According to r2SCAN+rVV10, one HCl molecule on free-standing monolayer h-BN with a triangular 16-atom hole (ten B and six N) whose 12 rim atoms are replaced by O (the relaxed defect's two sides differ, and one is called the upper) (remark: r2SCAN+rVV10 missed its lab check on the few such cases measured) has an adsorption energy (in its physisorption well on the upper side, negative if bound) of -0.330 eV and a barrier to pass through the sheet from its physisorption well on the upper side of 0.119 eV.
At the HSE06-D3(BJ) on r2SCAN+rVV10 geometries level, one O2 molecule on free-standing graphene with a divacancy whose 4 rim atoms are replaced by N (remark: r2SCAN+rVV10 missed its lab check on the few such cases measured; the molecule can also react with the sheet) shows an adsorption energy (in its physisorption well, negative if bound) of -0.110 eV.